Computed values

formula & symmetry & theory & density of states within about 0.4 eV of the Fermi level [states/eV per atom] & spin polarisation near the Fermi level [%] & highest zone-centre vibration of the computed cell [cm⁻¹] & largest spin moment on one atom [μB] \\
\hline
tetragonal Pt₂NiAl & P4/mmm & DFT-r2SCAN & 0.514 & -44.86 & 293.7 & 0.670 \\